DFT results

amorphous In-Ga-Zn oxide (In:Ga:Zn = 1:3:2), O atom (bonded to 1 In and 2 Ga at 1.86 to 2.22 Å), defect-free, quenched sample 4; HSE06 on r²SCAN geometries (remark: such values missed their lab check; a learned potential made the glass); quadrupole coupling C_Q of ¹⁷O 5.88 MHz
glassy InGaZnO₄, O atom (bonded to 3 In; 2.80 Å from the defect) at an O vacancy (charge +2; the missing O was bonded to 3 In and 1 Ga; nearest metals Ga at 2.2 Å, In at 2.2 Å, In at 2.3 Å, In at 2.6 Å and Ga at 3.4 Å); r²SCAN (remark: such values missed their lab check; a learned potential made the glass); quadrupole coupling C_Q of ¹⁷O 4.80 MHz; field-gradient asymmetry η 0.19
amorphous multicomponent oxide with In, Ga and Zn cations in a mole ratio of 3:1:1, O atom (neighbours Zn at 1.95 Å (which has 4 O), Zn at 1.96 Å (4 O), Zn at 2.05 Å (4 O), In at 2.23 Å (6 O); 2.9 Å from the defect) at an O vacancy (charge +2; the missing O was bonded to 2 In and 2 Zn; nearest metals In at 2.0 Å, Zn at 2.3 Å, Zn at 2.3 Å, In at 3.0 Å and Zn at 3.4 Å); LAK on r²SCAN geometries (remark: such values missed their lab check; a learned potential made the glass; includes a lasting rearrangement of the glass); quadrupole coupling C_Q of ¹⁷O -2.71 MHz; field-gradient asymmetry η 0.14
glassy In₂O₃, O atom (bonded to 3 In; 3.83 Å from the defect) at interstitial H (charge -1; as a hydroxyl; nearest metals In at 2.6 Å, In at 2.7 Å, In at 2.8 Å, In at 2.8 Å and In at 3.1 Å); r²SCAN (remark: such values missed their lab check; a learned potential made the glass; it may ionize in a larger cell; metals trap two of the electrons, and in HSE06 such forms are almost never as stable as charge +1; includes a lasting rearrangement of the glass); quadrupole coupling C_Q of ¹⁷O 4.68 MHz; field-gradient asymmetry η 0.45
amorphous multicomponent oxide with In, Ga and Zn cations in a mole ratio of 4:1:1, O atom (bonded to 2 In and 2 Ga; 3.69 Å from the defect) at an O vacancy (charge 0; the missing O was bonded to 3 In and 1 Zn; nearest metals In at 1.7 Å, In at 2.1 Å, Zn at 2.3 Å, In at 2.4 Å and Zn at 3.3 Å); LAK on r²SCAN geometries (remark: such values missed their lab check; a learned potential made the glass; it may ionize in a larger cell); quadrupole coupling C_Q of ¹⁷O 3.67 MHz
amorphous multicomponent oxide with In, Ga and Zn cations in a mole ratio of 5:1:6, O atom (bonded to 2 In and 2 Zn; 2.93 Å from the defect) at an O vacancy holding one H (charge +1; as H on metal; the missing O was bonded to 1 In and 3 Zn; nearest metals Zn at 1.8 Å, In at 2.1 Å, Zn at 2.4 Å, Zn at 2.4 Å and In at 3.6 Å); LAK on r²SCAN geometries (remark: such values missed their lab check; a learned potential made the glass); quadrupole coupling C_Q of ¹⁷O 1.25 MHz
amorphous indium-zinc oxide (1:3 In:Zn), O atom (bonded to 4 Zn; 2.64 Å from the defect) at an O vacancy (charge +2; the missing O was bonded to 1 In and 3 Zn; nearest metals Zn at 1.7 Å, In at 2.0 Å, Zn at 2.6 Å, Zn at 3.1 Å and Zn at 3.2 Å); r²SCAN (remark: such values missed their lab check; a learned potential made the glass); quadrupole coupling C_Q of ¹⁷O 1.43 MHz; field-gradient asymmetry η 0.34
amorphous indium-gallium oxide (3:1 In:Ga), O atom (bonded to 3 In and 1 Ga; 2.96 Å from the defect) at an O vacancy (charge +2; the missing O was bonded to 3 In; nearest metals In at 2.3 Å, In at 2.5 Å, In at 2.6 Å, In at 2.6 Å and Ga at 3.5 Å); HSE06 on r²SCAN geometries (remark: such values missed their lab check; a learned potential made the glass); quadrupole coupling C_Q of ¹⁷O -2.27 MHz
amorphous multicomponent oxide with In, Ga and Zn cations in a mole ratio of 1:1:4, O atom (bonded to 1 In, 1 Ga and 1 Zn; 3.09 Å from the defect) at an O vacancy (charge 0; the missing O was bonded to 1 In, 1 Ga and 1 Zn; nearest metals In at 1.1 Å, Zn at 1.8 Å, Ga at 2.9 Å, Zn at 3.1 Å and Zn at 3.3 Å); r²SCAN (remark: such values missed their lab check; a learned potential made the glass); quadrupole coupling C_Q of ¹⁷O 4.34 MHz; field-gradient asymmetry η 0.55
amorphous multicomponent oxide with In, Ga and Zn cations in a mole ratio of 2:1:3, O atom (bonded to 1 Ga and 2 Zn at 1.89 to 2.02 Å), defect-free, quenched sample 1; LAK on r²SCAN geometries (remark: such values missed their lab check; a learned potential made the glass; the sign means little, as η is near 1); quadrupole coupling C_Q of ¹⁷O -1.96 MHz
amorphous gallium-zinc oxide (1:2 Ga:Zn), O atom (bonded to 1 Ga and 3 Zn; 3.55 Å from the defect) at interstitial H (charge +1; as a hydroxyl; nearest metals Ga at 2.4 Å, Zn at 2.5 Å, Zn at 2.6 Å, Ga at 2.8 Å and Zn at 3.1 Å); HSE06 on r²SCAN geometries (remark: such values missed their lab check; a learned potential made the glass); quadrupole coupling C_Q of ¹⁷O -2.72 MHz
amorphous multicomponent oxide with In, Ga and Zn cations in a mole ratio of 2:2:1, O atom (bonded to 2 In, 1 Ga and 1 Zn at 1.90 to 2.25 Å), defect-free, quenched sample 1; r²SCAN (remark: such values missed their lab check; a learned potential made the glass); quadrupole coupling C_Q of ¹⁷O -2.50 MHz; field-gradient asymmetry η 0.53